DFT results

According to HSE06, the (010) surface of Al5Zn2Sr in Immm, orthorhombic (11.0 Å thick film) has an E_vac − EF of 4.12 eV.
According to HISS, the (100) surface of LaIr2GeSi in I4mm (4.1 Å film) (remark: doubtful) has an E_vac − EF of 4.21 eV.
According to HSE06, a (110) slab of AlRu2Mo (≈8-Å-thick layer) has an E_vac − EF of 4.83 eV.
According to PBEsol, the (100) surface of In3TiZr4 in I4/mmm, tetragonal (10.8 Å thick film) has an E_vac − EF of 3.90 eV.
According to r2SCAN+rVV10, the (100) surface of NbW2 in Cmmm (4.8 Å film) has an E_vac − EF of 4.00 eV.
At the OFR2 level, the (100) surface of GeSiC in I-4m2, tetragonal (10.0 Å thick film) shows an E_vac − EF of 4.51 eV.
According to HSE12s, the (001) surface of IrTaSi in Pnma, orthorhombic (3.6 Å thick film) has an E_vac − EF of 4.19 eV.
At the HSE12s level, the (11-20) surface of Al2Pd4YCa in P-6m2, hexagonal (8.6 Å thick film) shows an E_vac − EF of 3.71 eV.
According to HSEsol, the (101) surface of YAu4Sn in P4/mmm (13.5 Å film) has an E_vac − EF of 4.57 eV.
At the r²SCAN level, the (010) surface of Pt2B in Pnnm (5.6 Å film) shows an E_vac − EF of 5.08 eV.
At the v2-sregTM level, the (100) surface of PbSr2Ge2 in Cmmm, orthorhombic (6.0 Å thick film) shows an E_vac − EF of 3.42 eV.
At the PBEsol level, the (110) surface of Ag4Sc in I4/m, tetragonal (4.6 Å thick film) shows an E_vac − EF of 4.23 eV.
At the LDA level, the (110) surface of Rh5V4 in I4/mmm, tetragonal (11.3 Å thick film) shows an E_vac − EF of 4.56 eV.
According to PBEsol, the (11-20) surface of Y3Sb2Se in P-3m1, trigonal (4.2 Å thick film) has an E_vac − EF of 3.43 eV.
According to rev-vdW-DF2, the (0001) surface of Ag2Pt3 in R-3m, rhombohedral (11.7 Å thick film) has an E_vac − EF of 6.16 eV.
According to r²SCAN, the (10-11) surface of PdNi2 in P-3m1 (8.8 Å film) has an E_vac − EF of 4.62 eV.